Within PBEsol + Boltzmann transport with a constant mean free path, Ca3Au4 (space group R-3) (r2SCAN structure) (remark: the same calculation in r2SCAN missed its lab check) is found to have an apparent carrier density from the size of the mean Hall coefficient at 295 K of 2.24 ×10²² cm⁻³ and a Hall mobility at 295 K per nm of mean free path of 1.25 cm²/(V s).
Within r2SCAN + Boltzmann transport with a constant mean free path, hexagonal ZrRhSn (space group P-62m) (cell and coordinates from the r²SCAN meta-GGA) (remark: this method missed its lab check; so anisotropic that a polycrystal's value can lie far from the mean) is found to have an apparent carrier density from the size of the mean Hall coefficient at 295 K of 0.280 ×10²² cm⁻³ and a Hall mobility at 295 K per nm of mean free path of 6.39 cm²/(V s).
Within PBEsol + Boltzmann transport with a constant mean free path, orthorhombic Pd5Al3 (space group Pbam) (r2SCAN-optimized geometry with lattice parameters c < a < b) (remark: the same calculation in r2SCAN missed its lab check) is found to have an apparent carrier density from the size of the mean Hall coefficient at 295 K of 1.47 ×10²² cm⁻³ and a Hall mobility at 295 K per nm of mean free path of 2.43 cm²/(V s).
L10 CuAu (cell and coordinates from the r²SCAN meta-GGA) was studied in r2SCAN + Boltzmann transport with a constant mean free path (remark: this method missed its lab check; the lattice has imaginary phonons at 295 K in one or more functionals), where its apparent carrier density from the size of the mean Hall coefficient at 295 K equals 10.9 ×10²² cm⁻³ and its Hall mobility at 295 K per nm of mean free path equals 0.722 cm²/(V s).
CdI2-type RhTe2 (cell and coordinates from the r²SCAN meta-GGA) was studied in HSE06 + Boltzmann transport with a constant mean free path (remark: the same calculation in r2SCAN missed its lab check; without dispersion, so weakly bound layers or chains may lie too far apart), where its apparent carrier density from the size of the mean Hall coefficient at 295 K equals 2.51 ×10²² cm⁻³ and its Hall mobility at 295 K per nm of mean free path equals 1.68 cm²/(V s).
Within HSE06 + Boltzmann transport with a constant mean free path, hexagonal Zr5Sn3Si (space group P63/mcm) (cell and coordinates from the r²SCAN meta-GGA) (remark: the same calculation in r2SCAN missed its lab check; so anisotropic that a polycrystal's value can lie far from the mean) is found to have an apparent carrier density from the size of the mean Hall coefficient at 295 K of 4.17 ×10²² cm⁻³ and a Hall mobility at 295 K per nm of mean free path of 0.636 cm²/(V s).
hexagonal BaZnPb (space group P63/mmc) (cell and coordinates from the r²SCAN meta-GGA) was studied in PBEsol + Boltzmann transport with a constant mean free path (remark: the same calculation in r2SCAN missed its lab check; so anisotropic that a polycrystal's value can lie far from the mean), where its apparent carrier density from the size of the mean Hall coefficient at 295 K equals 0.137 ×10²² cm⁻³ and its Hall mobility at 295 K per nm of mean free path equals 5.29 cm²/(V s).
Within HSE06 + Boltzmann transport with a constant mean free path, Nb2AlC MAX phase (cell and coordinates from the r²SCAN meta-GGA) (remark: the same calculation in r2SCAN missed its lab check; so anisotropic that a polycrystal's value can lie far from the mean) is found to have an apparent carrier density from the size of the mean Hall coefficient at 295 K of 2.26 ×10²² cm⁻³ and a Hall mobility at 295 K per nm of mean free path of 2.06 cm²/(V s).
Within HSE06 + Boltzmann transport with a constant mean free path, orthorhombic NbNiAs (space group Pnma) (r2SCAN-optimized geometry with lattice parameters b < a < c) (remark: the same calculation in r2SCAN missed its lab check) is found to have an apparent carrier density from the size of the mean Hall coefficient at 295 K of 0.301 ×10²² cm⁻³ and a Hall mobility at 295 K per nm of mean free path of 3.89 cm²/(V s).
C11b TaNi2 (cell and coordinates from the r²SCAN meta-GGA) was studied in r2SCAN + Boltzmann transport with a constant mean free path (remark: this method missed its lab check; the lattice has imaginary phonons at 295 K in one or more functionals), where its apparent carrier density from the size of the mean Hall coefficient at 295 K equals 6.54 ×10²² cm⁻³ and its Hall mobility at 295 K per nm of mean free path equals 0.710 cm²/(V s).
Within LAK + Boltzmann transport with a constant mean free path, Lu2NiSn6 (space group Cmmm) (r2SCAN structure, axes a < c < b) (remark: the same calculation in r2SCAN missed its lab check; so anisotropic that a polycrystal's value can lie far from the mean) is found to have an apparent carrier density from the size of the mean Hall coefficient at 295 K of 1.67 ×10²² cm⁻³ and a Hall mobility at 295 K per nm of mean free path of 1.97 cm²/(V s).
HgTl (space group Pm-3m) (r2SCAN structure) was studied in r2SCAN + spin-orbit coupling + Boltzmann transport with a constant mean free path (remark: the same calculation in r2SCAN missed its lab check), where its apparent carrier density from the size of the mean Hall coefficient at 295 K equals 2.46 ×10²² cm⁻³ and its Hall mobility at 295 K per nm of mean free path equals 2.81 cm²/(V s).
Within r2SCAN + Boltzmann transport with a constant mean free path, hexagonal LuNiAl (space group P-62m) (cell and coordinates from the r²SCAN meta-GGA) (remark: this method missed its lab check; the bands' parts of the mean Hall coefficient nearly cancel, so unequal scattering could change even its sign; so anisotropic that a polycrystal's value can lie far from the mean) is found to have an apparent carrier density from the size of the mean Hall coefficient at 295 K of 10.7 ×10²² cm⁻³ and a Hall mobility at 295 K per nm of mean free path of 0.494 cm²/(V s).
cubic Li2AuIn (space group F-43m) (cell and coordinates from the r²SCAN meta-GGA) was studied in r2SCAN + spin-orbit coupling + Boltzmann transport with a constant mean free path (remark: the same calculation in r2SCAN missed its lab check), where its apparent carrier density from the size of the mean Hall coefficient at 295 K equals 9.58 ×10²² cm⁻³ and its Hall mobility at 295 K per nm of mean free path equals 0.649 cm²/(V s).
Within r2SCAN + spin-orbit coupling + Boltzmann transport with a constant mean free path, L10 NbIr (cell and coordinates from the r²SCAN meta-GGA) (remark: the same calculation in r2SCAN missed its lab check; the lattice has imaginary phonons at 295 K in one or more functionals) is found to have an apparent carrier density from the size of the mean Hall coefficient at 295 K of 7.76 ×10²² cm⁻³ and a Hall mobility at 295 K per nm of mean free path of 1.33 cm²/(V s).
Within r2SCAN + spin-orbit coupling + Boltzmann transport with a constant mean free path, C14 Laves phase LuRe2 (cell and coordinates from the r²SCAN meta-GGA) (remark: the same calculation in r2SCAN missed its lab check; the mean Hall coefficient's sign depends on the scattering that is assumed) is found to have an apparent carrier density from the size of the mean Hall coefficient at 295 K of 11.6 ×10²² cm⁻³ and a Hall mobility at 295 K per nm of mean free path of 0.369 cm²/(V s).